At the PBEsol ΔSCF on r2SCAN geometries level, a pair made of a F substitutional on N and a Ga monovacancy in gallium(III) nitride (charge -1, atom: Ga with 3 N at 1.89 to 1.91 Å and 1 F at 2.06 Å, 2.1 Å from the defect) (remark: such values missed their lab check, which had only other elements) shows a Ga 2p XPS chemical shift relative to the defect-free host of 0.54 eV.